the gas-phase conversion of SiH2FN(CH3)2 to SiHF2N(CH3)2 via protonolysis by HF with release of H2 was studied in r2SCAN-D4//ωB97X-D3(BJ), where its ΔrH(298 K) equals -153.9 kJ/mol.

Within RPBE//rev-vdW-DF2, SiH2I adsorbed on Si-terminated CoSi2(111) precovered with 3.4 (EtCp) per nm² (in-plane cell area 1.49 nm²) (remark: the same calculation in rev-vdW-DF2 missed its lab check on clean surfaces; the layer rearranges into a higher form than its reference, and a lower one may exist; the layer has a lower arrangement that the search missed) is found to have a formation energy referenced to gas-phase SiH4, HI and H2 of -0.64 eV.

Within DFT (r2SCAN), an O atom (bonded to 3 In and 1 Zn at 2.06 to 2.30 Å) in amorphous indium zinc oxide with an atomic In:Zn ratio of 1:1 (defect-free quenched configuration #6) (remark: such values missed their lab check; a learned potential made the glass) is found to have a ¹⁷O quadrupole coupling constant (C_Q) of -1.86 MHz and an EFG asymmetry parameter η of 0.56.

Within r2SCAN+rVV10, the band of the antisymmetric C-H stretch of CH3 bonded to Si (6 modes per cell) at the reacting site before the step O-SiMe3* + SiCl4 → O-SiCl3* + SiMe3Cl (earlier: SiMe3(NMe2) binds at O-H and loses NMe2 as HNMe2) on α-cristobalite SiO2(101) with 4.9 single silanols per nm² (1.6 nm² cell) (remark: such values missed their lab check in r2SCAN+rVV10) is found to have a harmonic freq. (intensity-weighted avg.) of 3094 cm⁻¹, a Morse-corrected vibrational frequency of 2968 cm⁻¹ and a harmonic freq. (deuterated, H → D) of 2288 cm⁻¹.

The Ti–vacancy complex (Ti_Hf–V_O) in zircon-type hafnium orthosilicate (charge +1, spin 1/2, about Cs symmetry, nucleus: O with 1 Si at 1.65 Å, 1 Hf at 2.19 Å and 1 Ti at 2.19 Å, 2.19 Å from the atom with the most spin) was studied in hybrid DFT (HSE06) (remark: the sign means little, as η is near 1), where its eQV_zz/h at the ¹⁷O nucleus equals 3.71 MHz and its EFG asymmetry parameter η equals 0.96.

Within HSE06 on r2SCAN+rVV10 geometries, a freestanding (101)-oriented tetragonal Hf0.5Zr0.5O2 (P42/nmc) thin film with a thickness of 3 cation layers (4 O replaced (2 F for each) per 45 Å² surface cell per side, layer-by-layer Hf/Zr ordering, indices of the 3.6 × 3.6 × 5.2 Å bulk cell) (remark: not checked against measurements; it may have no barrier to the lower form; only metastable) is found to have a γ_surf (mean of both faces, relative to the crystal and free HF and H2O at 0 K) of -0.61 J/m², a relative energy (references: monoclinic P21/c bulk, free HF and free H2O, 0 K) of -162.8 meV per cation and a magnitude of the vacuum-level step across the film of 0.06 eV.

Within RPBE on r2SCAN geometries, Cu migration by the vacancy mechanism in Au (Fm-3m) (on Au's site, paired with a vacancy of Au) (remark: the same calculation in r2SCAN missed its lab check on differences between solutes) is found to have an Ea for diffusion, equilibrium cv of 0.78 eV and an activation energy for diffusion with a frozen-in vacancy concentration of 0.49 eV.

Within rev-vdW-DF2//r2SCAN+rVV10, the reaction Ga* + 3 F* + 2 C2H6(g) → GaF(C2H5)2(g) + 2 HF(g) at the added Ga atom (originally bonded to 6 F) on GaF3(01-12) with one added GaF3 unit (surface area of 2.01 nm² per cell) (remark: r2SCAN+rVV10 missed its lab check on which materials etch) is found to have an overall reaction energy, normalized per atom removed of 3.74 eV.

A Si atom (bonded to 1 H at 1.46 Å and 3 C at 1.87 to 1.92 Å; bonded to the added H; 0.8 Å into the 4H-SiC from the interface at the Si face (0001) of 4H-SiC) at an O vacancy with added 2 H (charge 0; 1.0 Å into the amorphous SiO2 from the interface at the Si face (0001) of 4H-SiC) in a stack of SiO2 on the polar faces of 4H-SiC was studied in r2SCAN ΔSCF on HSE06 geometries (remark: atoms' shifts narrowly missed their lab check; one small model of the interface; the frozen core made Si's shifts 12% too large in test molecules), where its EB(Si 2p) − ⟨EB⟩(Si 2p inside defect-free 4H-SiC) equals -0.18 eV.

Within DFT (r2SCAN), a Ga atom (bonded to 5 O at 1.86 to 2.01 Å) in amorphous indium gallium oxide with an atomic In:Ga ratio of 2:1 (defect-free quenched configuration #8) (remark: such values missed their lab check; a learned potential made the glass) is found to have a ⁷¹Ga quadrupolar coupling constant C_Q of -9.5 MHz and an EFG asymmetry parameter η of 0.39.

Within DFT (r2SCAN), Ga diffusing interstitially in cubic yttria (path: the lowest for long-range travel, charge +3) (remark: not checked against measurements) is found to have a migration energy Em at ΔV/V0 = -1.5% (hydrostatic) of 1.348 eV, a migration energy Em at ΔV/V0 = +1.5% (hydrostatic) of 1.448 eV, an Em at -2% biaxial (001) in-plane strain, most favourable orientation of 1.257 eV, an Em at +2% biaxial (001) in-plane strain, most favourable orientation of 1.336 eV, an Em under [110] uniaxial stress at -1% strain (most favourable orientation) of 1.335 eV and an Em under [110] uniaxial stress at +1% strain (most favourable orientation) of 1.371 eV.

Within LDA on rescaled PBEsol geometries, a kink in the step along [011] on the (100) surface of Ag (Fm-3m) (unreconstructed, from the vicinal (29 -5 3) surface with kinks 11.5 Å apart and terraces 10.4 Å wide) (remark: the same calculation in r2SCAN+rVV10 missed its lab check; not converged with the slab's thickness or the k-mesh) is found to have an average distance between independent, thermally generated kinks as estimated at 25 °C of 11 nm.